Calculated properties

According to PBEsol ΔSCF on r2SCAN+rVV10 geometries, a surface Hf atom (bonded to 5 O and N, and to Cl of the adsorbate; 1.2 Å below the adsorbate-free surface's top heavy atom) beside reacted Cl2 (split into Cl (on Hf) and Cl (on N)) on aminated m-HfO2(001) with 3.8 bridging NH2/nm² and 3.8 bridging OH/nm² (adsorbate coverage of 0.95 per nm²) (remark: its lab check passed, but had no case like this; the surface is metastable, as it has a lower form; its calibration, in a metal, may not carry over; other products may be lower; less sure for a transition metal in a compound) has a binding energy Eb of the hafnium 4f7/2 level with respect to the vacuum level of the surface without adsorbates (calibrated to one measured line) of 20.54 eV.